First-principles data

Calculations on Co2PdSe4 in C2/m with SCAN (remark: doubtful: it includes the strain energy of another functional's geometry) yield an energy of mixing from Pd3Se4 and Co3Se4 in the C2/m structure of 6.662 meV/atom.